## orthorhombic Zr3Bi2Sb (zirconium bismuth antimonide) in Cmcm, No. 63, -4.5% uniaxial strain along [010], other dimensions held
DFT-HSE06 results
DOS near EF (about ±0.4 eV): 0.457 states/eV per atom
strain energy per atom: 35.70 meV/atom
longitudinal stress in uniaxial tension (+) or compression (−): -11.32 GPa

## Sn2Ta2SSe7 in P3m1, -0.8% biaxial strain in the (0001) plane
HSE06+D3(BJ) results
DOS near EF (about ±0.4 eV): 0.257 states/eV per atom

## CrPt12Zn3 in P4/mmm
DFT-HSE06 results
DOS near EF (about ±0.4 eV): 0.598 states/eV per atom
spin polarization around the Fermi energy: 4.72 %
maximum spin magnetic moment on a single atom: 3.108 μ_B

## monoclinic Hf2CrSi2 (hafnium chromium silicide) in C2/m, No. 12, no spin
DFT (LDA) results
DOS near EF (about ±0.4 eV): 0.749 states/eV per atom

## trigonal Zr4S5Se2Te in P3m1, No. 156, at 6 GPa
r2SCAN+D3(BJ) results
remark: doubtful: the average over energy may be far from the value at the Fermi level itself, and can even change the other way
DOS near EF (about ±0.4 eV): 0.366 states/eV per atom

## trigonal W3NbSe5Te3 in P3m1, No. 156, -3% uniaxial strain along [0001]
r2SCAN+SOC results
DOS near EF (about ±0.4 eV): 0.240 states/eV per atom

## tetragonal CrPt5P (chromium platinum phosphide) in P4/mmm, No. 123, spins alternating (100) planes
DFT-r2SCAN results
DOS near EF (about ±0.4 eV): 0.707 states/eV per atom
maximum spin magnetic moment on a single atom: 3.333 μ_B
total energy with respect to the ferromagnetically initialized calculation: 129.8 meV per Cr atom

## orthorhombic Cr2B
HSEsol results
DOS near EF (about ±0.4 eV): 0.481 states/eV per atom

## orthorhombic HfSb2 (hafnium antimonide) in Pnma, No. 62
DFT-HSE06 results
DOS near EF (about ±0.4 eV): 0.163 states/eV per atom

## orthorhombic Fe2NiRhGe8 (iron nickel rhodium germanide) in Immm, No. 71
DFT-HSE06 results
DOS near EF (about ±0.4 eV): 0.205 states/eV per atom
spin polarization around the Fermi energy: 12.93 %
maximum spin magnetic moment on a single atom: 1.488 μ_B

## Fe2IrZn in Cmmm, spins parallel
DFT (LDA) results
DOS near EF (about ±0.4 eV): 1.014 states/eV per atom
spin polarization around the Fermi energy: -23.32 %
maximum spin magnetic moment on a single atom: 2.112 μ_B

## hexagonal HfMo6P4 (hafnium molybdenum phosphide) in P-6m2, No. 187, at 1.5 GPa
DFT-HSE06 results
DOS near EF (about ±0.4 eV): 0.471 states/eV per atom

## monoclinic intermetallic Sc8VCu2 in C2/m, No. 12
DFT-PBEsol results
DOS near EF (about ±0.4 eV): 0.993 states/eV per atom
spin polarization around the Fermi energy: -12.15 %
maximum spin magnetic moment on a single atom: 2.125 μ_B

## Li3Au8 in C2/m
DFT (LDA) results
DOS near EF (about ±0.4 eV): 0.255 states/eV per atom

## trigonal Hf2SnV2S10 (hafnium tin vanadium sulfide) in P-3m1, No. 164, on the lattice of Hf2SnV2Se10
DFT (LDA) results
DOS near EF (about ±0.4 eV): 0.429 states/eV per atom
spin polarization around the Fermi energy: 79.87 %
maximum spin magnetic moment on a single atom: 1.185 μ_B

## monoclinic FeTa6C3S6 in C2/m, No. 12
DFT (LDA) results
DOS near EF (about ±0.4 eV): 0.354 states/eV per atom